Calculated properties

a-InGaZnO4 obtained at a quenching rate of 270 K ps⁻¹, O atom (bonded to 2 In and 1 Zn; 3.80 Å from the defect) at an O vacancy holding one H (charge +1; as H on metal; the missing O was bonded to 1 Ga and 3 Zn; nearest metals Ga at 1.8 Å, Zn at 2.1 Å, Zn at 2.3 Å, Zn at 2.8 Å and Zn at 2.9 Å) by LAK on r2SCAN geometries (remark: such values missed their lab check; a learned potential made the glass) => ¹⁷O quadrupole coupling constant (C_Q) 4.73 MHz